DFT results

[r²SCAN] Ta-decorated (112̄4)[11̄00] symmetric tilt grain boundary in hcp Ru, occupying Ru lattice sites, 1.55 solutes per nm²: shortest Ta-Ru distance = 2.75 Å, Bader charge of the Ta solute = 1.38 e, expansion normal to the boundary, relative to the clean one = 0.05 Å